Computed values

When H atom transfer from adsorbed CH3C(CH3)NCHCHN to the Al-terminated NiAl(100) surface, leaving CH3C(CH2)NCHCHN* is calculated with harmonic transition-state theory on optB88-vdW//rev-vdW-DF2 (remark: the same calculation in rev-vdW-DF2 missed its lab check on barriers), the log10 of the forward rate constant in s⁻¹ (200 °C) is 2.8, the log10 of the forward rate constant in s⁻¹ (300 °C) is 4.7, the log10 of the forward rate constant in s⁻¹ (400 °C) is 6.0 and the log10 of the backward rate constant in s⁻¹ (300 °C, per site at unit coverages) is -1.4.

We ran r2SCAN+rVV10 on rev-vdW-DF2 geometries on an ordered monolayer of the amine C10H6F17N (R-NH2 → RNH2*, R = 1H,1H,2H,2H-perfluorodecyl) on bare tetragonal SrTiO3(001), SrO-ended (molecules packed at 3.3 per nm², 1 to a cell) (remark: this kind of calculation missed its lab check; such changes were mostly too negative) and found that its change in work function on coating (the step in the vacuum level, with no band bending) is -0.30 eV.

When Cu substituting for Al at the coincidence interface of Al3Sc(111) with Ti(0001) (one solute atom per 0.87 nm², matched at 1:4 surface cells, rotated by 0°, Ti strained by -1.6% and -1.6%) is calculated with r2SCAN meta-GGA (remark: not checked against measurements; an idealized interface, with no sites tried inside the Ti; the conductor would break within itself first), the free-surface segregation energy from a substitutional site in bulk Al3Sc (negative if bound) (solute on the Al3Sc fracture surface) is 0.46 eV.

When a Ga atom (bonded to 4 O at 1.75 to 1.94 Å; 3.3 Å from the defect's centre; 4.8 Å into the amorphous InGaZnO4 from the interface) at an O vacancy with added H (charge +3; 2.4 Å into the amorphous InGaZnO4 from the interface) in a stack of amorphous SiO2 on amorphous InGaZnO4 (model 2) is calculated with PBEsol ΔSCF on HSE06 geometries (remark: atoms' shifts narrowly missed their lab check; one small model of the interface; includes a wider rearrangement of the stack; an unsure alignment; atoms move off their sites; the passivant doesn't stay bonded at the defect), the core-level Ga 2p binding-energy shift (relative to the mean line inside the amorphous InGaZnO4 without the defect) is 0.62 eV, the initial-state part of the Ga 2p shift (relative to the mean line inside the amorphous InGaZnO4 without the defect) is 0.67 eV and the final-state (screening) part of the Ga 2p shift (relative to the mean line inside the amorphous InGaZnO4 without the defect) is -0.05 eV.

When the gas-phase reaction Ru(cyclo[CHCHCHCHN])(EtCp) + Si(CH3)(OSiH3)3 → Ru(cyclo[CHCHCHCHN])(CH3) + Si(OSiH3)3(cyclo[C(CH2CH3)CHCHCHCH]) (second reactant: a molecular model of a methyl; surface modeled: a low-k organosilicate) is calculated with ωB97M-V//ωB97X-D3(BJ) (remark: not checked against measurements), the transition-state enthalpy at 298 K (relative to the separated reactants, singlet path, step 2 of 2) is 301.9 kJ/mol.

We ran RPBE//rev-vdW-DF2 on the elementary step RuOF4* + Al* ⟶ RuOF3* + AlF* on Al-precovered Ru(0001) at 13.8 Al per nm² (1.02 nm² of surface per periodic cell) (remark: the barrier may be too high, as the path starts above the reactants' lowest state; the barrier may be too low, as DFT didn't follow the whole path; the clean surface was searched harder than the layer) and found that its energy of the transition state less that on the clean surface, both relative to the gas is -0.95 eV.

We ran LC-ωPBE-D3(BJ)/SMD//B3LYP-D4 on the cleavage of the Si–O bond by H3PO4 in water for the Si(OH)3-OSiH3 cluster model of SiO2 (6 extra explicit H2O, [etchant] = 1 M, associative pathway) (remark: this method missed its lab check; a structure keeps a stray imaginary mode) and found that its Gibbs energy of the second intermediate relative to the separated reactants (adduct, 25 °C) is 62.6 kJ/mol.

When a vacancy of Sn next to interstitial H in alpha-SnO (P4/nmm) (charge -1, C1 but nearly Cs symmetry, atom: the defect's H, with 1 O as neighbours) is calculated with r2SCAN meta-GGA, the distance H···O (to the nearest acceptor that the O-H faces) is 2.35 Å, the distance O···O (to the nearest acceptor that the O-H faces) is 2.76 Å and the angle O-H···O (to the nearest acceptor that the O-H faces) is 104 degrees.

When the recoil ejection of H from the surface of Si(110)–H (one H per top Si atom) modified by 3.2 nm⁻² of added H (topmost H, bonded to 1 surface Si atom, initial velocity along the outward normal, 1.25 nm² supercell, T = 0 K) is calculated with HSE06 on r2SCAN geometries (remark: the same calculation in r2SCAN missed its lab check on differences between elements' cohesive energies), the frozen-atom removal energy (to take neutral H far away with every atom frozen) is 3.80 eV.

When the reaction NH3(g) → NH2* + H* (dissociative adsorption; NH2 goes to the In atom and H to the N atom) at two top atoms that face each other across a trough (bare In and bare N) on bare InN(10-10) (cell cross-section 1.61 nm² parallel to the surface) is calculated with RPBE//r2SCAN+rVV10 (remark: r2SCAN+rVV10 missed its lab check on barriers), the activation barrier (from the adsorbed state) is 0.14 eV, the transition-state energy (relative to the separated reactants) is -0.75 eV and the reverse barrier is 0.36 eV.

When an N atom (bonded to 4 Ga at 1.89 to 2.04 Å; 1.9 Å from the defect's centre; 1.5 Å into the GaN from the interface at the Ga face (0001) of GaN) at a Ga dangling bond (backed by three N) (charge +1; 1.2 Å into the GaN from the interface at the Ga face (0001) of GaN) in a stack of Al2SiO5 film on the GaN(0001) substrate is calculated with HSE06 ΔSCF (remark: atoms' shifts narrowly missed their lab check; one small model of the interface), the core-level N 1s binding-energy shift (relative to the mean line inside the GaN without the defect) is 1.05 eV.

When an O atom (neighbours Ga at 1.94 Å (which has 4 O), Zn at 2.00 Å (4 O), In at 2.17 Å (5 O), In at 2.25 Å (5 O); 1.8 Å from the defect) at an O vacancy (charge +2; the missing O was bonded to 2 In and 1 Ga; nearest metals Ga at 1.7 Å, In at 2.5 Å, In at 2.7 Å, Zn at 3.1 Å and In at 3.4 Å) in low-density a-InGaZnO4 (ρ = 4.75 g/cm³) (smeared by 1 eV, energy axis anchored to the peak position measured for ZnO) is calculated with r2SCAN with a full core hole (remark: not checked against measurements; a learned potential made the glass), the peak cross-section of the O K-edge absorption (1st of 3 peaks) is 1.08 Mb, the peak cross-section of the O K-edge absorption (2nd of 3 peaks) is 0.86 Mb and the peak cross-section of the O K-edge absorption (3rd of 3 peaks) is 0.45 Mb.

When an O atom (bonded to 1 In and 2 Ga; 3.45 Å from the defect) at an O vacancy holding one H (charge +1; as H on metal; the missing O was bonded to 1 In and 2 Ga; nearest metals Ga at 1.7 Å, In at 2.1 Å, Ga at 2.3 Å, Ga at 3.2 Å and Ga at 3.4 Å) in amorphous In-Ga oxide (In:Ga = 1:5) is calculated with r2SCAN meta-GGA (remark: not checked against measurements; a learned potential made the glass; without the cell's charged background, about 0.2 eV higher per unit of positive charge; with the core hole its sign may differ), the initial-state O 1s binding-energy shift (relative to its element's mean in the defect-free film) is 0.17 eV and the initial-state O 1s binding-energy shift (relative to the same atom without the defect) is 0.04 eV.

We ran r2SCAN meta-GGA on an O atom (bonded to 4 In; 3.17 Å from the defect) at an O vacancy with one H 4.0 Å away (charge -1; as H on metal; the missing O was bonded to 4 In; the metals nearest to the vacant site are In at 1.7 Å, In at 1.9 Å, In at 2.0 Å, Zn at 3.7 Å and Ga at 3.8 Å) in amorphous InGaZnO_x (In/Ga/Zn molar ratio 4/1/1) (remark: not checked against measurements; a learned potential made the glass; metals trap two of the electrons, and in HSE06 such forms are almost never as stable as charge +1; without the cell's charged background, about 0.2 eV higher per unit of positive charge; with the core hole its sign may differ) and found that its initial-state O 1s binding-energy shift (relative to its element's mean in the defect-free film) is 0.13 eV and its initial-state O 1s binding-energy shift (relative to the same atom without the defect) is 0.03 eV.

We ran r2SCAN+rVV10 on the etch step (*O)2SiF2 + HF(g) + NH3(g) → (*O)SiF3 + *OH + NH3(g) (HF breaking the Si-O back bond, with NH3 as the proton's relay) on F-terminated α-quartz SiO2(0001) (9.7 F/nm²) (computational cell spanning 1.44 nm² in the surface plane) (remark: not checked against measurements) and found that its reaction energy (from the separated reactants to the separated products) is -0.11 eV, its reaction energy (from the separated reactants to the separated products, at the best site found) is -0.44 eV and its reaction energy (from the separated reactants to the adsorbed products, before desorption) is -0.89 eV.

When the reaction PH2* + H* → PH* + H2(g) (elimination from an adsorbed fragment; the group's H leaves with the other site's H) at two bonded surface atoms (Ge-PH2 and Ge-H) on otherwise hydrogen-covered (110) surface of silicon (calculated in a cell of 1.25 square nanometers) is calculated with transition-state theory on HSE06-D3(BJ)//r2SCAN+rVV10 (remark: not checked against measurements), the log10 of the rate constant of crossing the barrier in s⁻¹ (400 °C) is -1.7, the log10 of the rate constant of crossing the barrier in s⁻¹ (600 °C) is 2.0, the log10 of the rate constant of crossing the barrier in s⁻¹ (800 °C) is 4.3 and the log10 of the rate constant of crossing the barrier in s⁻¹ (1000 °C) is 5.9.

When B on Al's site next to Ca on Al's site in wurtzite AlN (P63mc) (charge +1, spin 1, about C1 symmetry, nucleus: Ca with 5 N at 2.18 to 2.92 Å, part of the defect, 2.92 Å from the atom with the most spin) is calculated with DD-PBE0 on HSE06 geometries, the quadrupole coupling eQVzz/h of ⁴³Ca is -4.14 MHz and the net spin on the atom (in its Voronoi cell) is 0.048 electrons.

When a Si dangling bond (backed by two Si and one Ge, a model of the Pb1 centre) with Sb in place of the Si near the interface of Si0.75Ge0.25(001)/SiO2 interface with Si0.75Ge0.25 pseudomorphically strained to Si (d_int = 1.0 Å (in Si0.75Ge0.25, from interface #1)) is calculated with r2SCAN meta-GGA (remark: one site in one model; shallow levels aren't counted), the stable charge across the gap of Si0.75Ge0.25 is 0.00 e.

When an ordered monolayer of the phosphonic acid C12H24F3O3P (R-PO(OH)2 → RPO3H* + ½ H2, R = 12,12,12-trifluorododecyl) on clean Pt(111) is calculated with r2SCAN+rVV10 on rev-vdW-DF2 geometries (remark: not checked against measurements; a small difference, which magnifies errors; at one density or more, includes a rearrangement of the surface), the reaction energy per added molecule (on going from 4.28 to 5.00 per nm², negative if favourable) is -2.2 eV.

We ran RPBE on Mn migration by the vacancy mechanism in Ag (Fm-3m) (path: the lowest for long-range travel, on Ag's site, paired with a vacancy of Ag) (remark: a rival form or path lies close; the same calculation in PBEsol missed its lab check) and found that its migration volume (positive if pressure raises the barrier) is 3.9 Å³, its slope of the migration barrier with tensile biaxial strain in the (111) plane (minimum over orientations) is -26 meV/%, its slope of the migration barrier with tensile biaxial strain in the (111) plane (maximum over orientations) is -16 meV/%, its slope of the migration barrier with tensile strain under uniaxial stress along [100] (minimum over orientations) is -43 meV/% and its slope of the migration barrier with tensile strain under uniaxial stress along [100] (maximum over orientations) is 17 meV/%.

We ran ωB97X-D3(BJ) on the transition state of the gas-phase protolysis Ru(C2H5)Cp(CO)2 + CH3CH2OH → Ru(CH3CH2O)Cp(CO)2 + C2H6 (via the spin-singlet route) and found that its magnitude of the imaginary frequency is 1037 cm-1, its Ru-H distance (additional bond between the two reactants) is 1.86 Å, its Ru-H Mayer bond order (additional bond between the two reactants) is 0.18 and its total Hirshfeld charge on the first reactant's atoms is 0.19 e.

When the reaction PtCl2(CO)2* → PtCl(CO)2* + Cl* on Si-terminated PtSi(011) (axes b < a < c) precovered with 5.7 Cl per nm² (1.58 nm² of surface per periodic cell) is calculated with RPBE//rev-vdW-DF2 (remark: the saddle has no imaginary mode on a rigid slab; the surface itself rearranges; the saddle is mainly another motion than the bond's breaking; the reactant is unbound in this method, so this means little), the activation barrier from the adsorbed reactant is 3.45 eV.

When the etch step (*N)2(*NH)SiF + HCl(g) → (*N)(*NH)SiClF + *NH (HCl breaking the Si-N back bond (to *N)) on β-Si3N4(0001) surface with 6.0 NH2 and 6.0 NH groups per nm² (simulation cell with a 1.50 nm² cross-section parallel to the surface) is calculated with transition-state theory on RPBE//r2SCAN+rVV10 (remark: r2SCAN+rVV10 missed its lab check on barriers; a higher saddle may lie on the way; the saddle covers only a later part of the step), the log10 of the rate of crossing the barrier in s⁻¹ (from the gas at 1 Torr, per free site, 250 °C) is -18.9, the log10 of the rate of crossing the barrier in s⁻¹ (from the gas at 1 Torr, per free site, 600 °C) is -10.3, the log10 of the rate constant of crossing the barrier in s⁻¹ (from the adsorbed state, 25 °C) is -30.8, the log10 of the rate constant of crossing the barrier in s⁻¹ (from the adsorbed state, 250 °C) is -12.0 and the log10 of the rate constant of crossing the barrier in s⁻¹ (from the adsorbed state, 600 °C) is -1.9.

We ran r2SCAN meta-GGA on an O atom (bonded to 2 Ga and 1 Zn; 3.78 Å from the defect) at interstitial H (charge -1; as H on metal; nearest metals Ga at 1.6 Å, Ga at 2.7 Å, Ga at 3.2 Å, Ga at 3.2 Å and Zn at 3.4 Å) in a-GaZnO (Ga:Zn = 5:1) (remark: not checked against measurements; a learned potential made the glass; usually not the lowest form at this charge; includes a lasting rearrangement of the glass; without the cell's charged background, about 0.2 eV higher per unit of positive charge; with the core hole its sign may differ) and found that its initial-state O 1s binding-energy shift (relative to its element's mean in the defect-free film) is -0.87 eV and its initial-state O 1s binding-energy shift (relative to the same atom without the defect) is -0.45 eV.